Computed values

| Compound | Symmetry | System | Functional | Remark | Result |
|---|---|---|---|---|---|
| In$_{6}$N$_{5}$As | P3m1, trigonal | neutral N vacancy (site 2 of 5), supercell size: 36 atoms | r²SCAN | - | calculated gap between the highest occupied and lowest unoccupied levels 0.000 eV |
| Zn$_{2}$Si$_{2}$PAs$_{3}$ | C2, monoclinic | Ge substituting for P, substituted fraction x = 1/4 | HSE06 | - | calculated gap between the highest occupied and lowest unoccupied levels 0.000 eV |
| ilmenite NiTiO3 | R-3 | K substituting for Ti, 1 in 8 | RS-DDH | not the ground state | calculated gap between the highest occupied and lowest unoccupied levels 1.405 eV; total magnetic moment per cell 13 Bohr magnetons; maximum site-projected spin moment 1.699 Bohr magnetons |
| In2Ga6AsSe7 | P1 | close pair | PBEsol+D3(BJ) | - | calculated gap between the highest occupied and lowest unoccupied levels 0.091 eV |
| GeC | P3m1, trigonal | Sb substituting for Ge (site 5 of 5), 20% Sb-doped | PBEsol | - | calculated gap between the highest occupied and lowest unoccupied levels 0.000 eV |
| In$_{4}$ScY$_{3}$N$_{8}$ | Cm, monoclinic | neutral N vacancy (next to 4 In and 2 Y), supercell size: 32 atoms | PBEsol | - | calculated gap between the highest occupied and lowest unoccupied levels 0.000 eV |
| Al$_{2}$B$_{6}$N$_{5}$P$_{3}$ | P3m1, trigonal | Ge substituting for P (site 1 of 3), 16.7% Ge-doped | HSE06 | - | calculated gap between the highest occupied and lowest unoccupied levels 0.000 eV |
| AlCr$_{3}$Mn$_{2}$Se$_{8}$ | R-3m, rhombohedral | neutral Mn vacancy, supercell size: 28 atoms | PBEsol | - | calculated gap between the highest occupied and lowest unoccupied levels 0.000 eV |
| HgGeSb$_{2}$ | I-42d, tetragonal | - | HSE06 | - | calculated gap between the highest occupied and lowest unoccupied levels 0.088 eV |
| 2H-CuScO$_{2}$ | P6$_{3}$/mmc, hexagonal | Hg substituting for Cu, substituted fraction x = 1/8 | evGW0@r²SCAN | - | calculated gap between the highest occupied and lowest unoccupied levels 1.139 eV |
| Hg$_{2}$Cd$_{3}$MgTe$_{6}$ | P3m1, trigonal | In substituting for Cd (site 1 of 3), substituted fraction x = 1/9 | PBEsol | - | calculated gap between the highest occupied and lowest unoccupied levels 0.000 eV |
| Al$_{3}$Ga$_{2}$In$_{2}$Sb$_{7}$ | Imm2, orthorhombic | Zn substituting for Al (site 1 of 2), substituted fraction x = 1/6 | LDA | - | calculated gap between the highest occupied and lowest unoccupied levels 0.000 eV |
| Ge$_{5}$Si | P2/m, monoclinic | Ga substituting for Si, substituted fraction x = 1/8 | GFN1-xTB (tight binding) | - | calculated gap between the highest occupied and lowest unoccupied levels 0.000 eV |
| In7P3AsSb3 | Cm | neutral In vacancy (site 5 of 7), 42-atom cell | TM | - | calculated gap between the highest occupied and lowest unoccupied levels 0.000 eV |
| HfS$_{3}$ | P2$_{1}$/m, monoclinic | Ni substituting for Hf, substituted fraction x = 1/8 | CAM-B3LYP | - | calculated gap between the highest occupied and lowest unoccupied levels 3.141 eV |
| Al$_{2}$Ta$_{3}$C | P4$_{1}$32, cubic | N substituting for C, substituted fraction x = 1/4 | SCAN+rVV10 | - | calculated gap between the highest occupied and lowest unoccupied levels 0.000 eV |